According to r²SCAN+rVV10, Li2SiS3 [Cmc2_1, No. 36] has a ρ_calc of 1.98 g/cc, a decomposition energy ΔE_d (compound minus competing phases) of -14 meV/atom and a cohesion energy of 4.09 eV per atom. Experimentally, Li2SiS3 (Cmc21) has a density of 1.97 g/cm³ (equilibrium orthorhombic, calculated from lattice parameters).